DFT results

Crystal; Symmetry; Theory; Remark; Alloy formation enthalpy from the P63/mmc parent compounds KCuSe and KCuS [meV atom⁻¹]
K4Cu4SeS3; Imm2; vdW-DF-cx; doubtful: it includes the strain energy of another functional's geometry; 4.613